Simulation summary

Crystal & System & Theory & Remark & Result \\
\hline
an isolated pair of neutral B and Mn atoms & lowest electronic state found, head-on collision, by centre-of-mass energy & scalar-relativistic ωB97M-V & not checked against measurements & minimum internuclear distance at a collision energy of 1 eV 1.402 Å; minimum internuclear distance at a collision energy of 3 eV 1.272 Å; minimum internuclear distance at a collision energy of 10 eV 1.089 Å; minimum internuclear distance at a collision energy of 30 eV 0.899 Å; minimum internuclear distance at a collision energy of 100 eV 0.685 Å; minimum internuclear distance at a collision energy of 300 eV 0.4977 Å \\
neutral Ar atom interacting with a neutral Ta atom in vacuum & lowest electronic state found, head-on collision, by centre-of-mass energy & scalar-relativistic ωB97M-V & not checked against measurements; lacks spin-orbit coupling, which matters here & minimum internuclear distance at a collision energy of 1 eV 2.292 Å; minimum internuclear distance at a collision energy of 3 eV 1.991 Å; minimum internuclear distance at a collision energy of 10 eV 1.682 Å; minimum internuclear distance at a collision energy of 30 eV 1.393 Å; minimum internuclear distance at a collision energy of 100 eV 1.087 Å \\
neutral Ca atom interacting with a neutral Ta atom in vacuum & lowest electronic state found, head-on collision, by centre-of-mass energy & scalar-relativistic PBE0 & not checked against measurements & minimum internuclear distance at a collision energy of 300 eV 0.840 Å; minimum internuclear distance at a collision energy of 1000 eV 0.608 Å; minimum internuclear distance at a collision energy of 3000 eV 0.4331 Å \\
system of two uncharged Hg atoms in free space & lowest electronic state found, head-on collision, by centre-of-mass energy & scalar-relativistic PBE0 & not checked against measurements & minimum internuclear distance at a collision energy of 1000 eV 0.804 Å; minimum internuclear distance at a collision energy of 3000 eV 0.602 Å \\